## Ba$_3$P$_2$O$_8$(0001) [R$\bar{3}$m] with a lithium oxide (111) [Fm$\bar{3}$m] overlayer
r²SCAN+rVV10 with HSE06 band edges results
E$_v$(film) - E$_v$(substrate): 1.27 eV
E$_c$(film) - E$_c$(substrate): 0.882 eV